Computed values

compound	system	theory	remark	ΔE_seg (bulk Rh substitutional reference, negative = exothermic segregation) [eV]
P at the coincidence interface of Rh(111) with Al-terminated α-Al2O3(0001)	most stable interstitial site, one solute atom per 0.75 nm², matched at 3:1 surface cells, rotated by 30°, Al2O3 strained by -2.2% and -2.2%	DFT-r2SCAN	not checked against measurements; an idealized interface, with no sites tried inside the Al2O3; the cell's two interfaces act on each other across the thin layer; the host has moments that may be an artifact	0.94